With PET-OMat-S (machine-learned potential), we obtain for InGa4AlAs6 (space group P3m1) a lowest zone-center optical phonon frequency (negative if imaginary) of 33.07 cm^-1.